Calculated properties

According to B2GP-PLYP-D3(BJ)//ωB97X-D3(BJ), the gas-phase dissociative electron attachment e⁻ + GeMe3(CH2Ph) → GeMe2(CH2Ph)⁻ + CH3 (remark: not checked against measurements) has a thermochemical onset at 0 K of 1.90 eV.